First-principles data

According to DFT-PBE, the (010) surface plane of ordered NiGe₀.₅Si₀.₅ (Pmn2₁) (film 10.7 angstroms in thickness) has a ⟨dNN⟩ of 2.332 Å, a geometric slab thickness excluding atomic radii of 9.891 Å and a shortest interatomic distance d_min of 2.269 Å.

At the rev-vdW-DF2 level, a two-dimensional structure of SnGeSeTe (Pmc2₁) (layer count 4) shows a ⟨dNN⟩ of 2.724 Å, an out-of-plane distance between the outermost atoms of 20.03 Å and an average interlayer distance d of 5.696 Å.

According to r2SCAN+D3(BJ), a sheet of YCl (R-3m) (2 layers) has a ⟨dNN⟩ of 2.765 Å, an out-of-plane distance between the outermost atoms of 15.65 Å and an average interlayer distance d of 9.327 Å.

At the DFT-PBEsol level, the (010) surface plane of Ga₂S₂Se (Cc) (film 6.6 angstroms in thickness) shows a ⟨dNN⟩ of 2.295 Å, a geometric slab thickness excluding atomic radii of 5.531 Å and a shortest interatomic distance d_min of 2.199 Å.